Simulation summary

compound & space group & theory & calculated largest eigenvalue gap in the neighborhood of the Fermi level [eV] & calculated highest occupied to lowest unoccupied eigenvalue gap [eV] \\
\hline
CsSrF₃ & P4/mbm, no. 127 & optPBE-vdW & 6.507 & 6.507 \\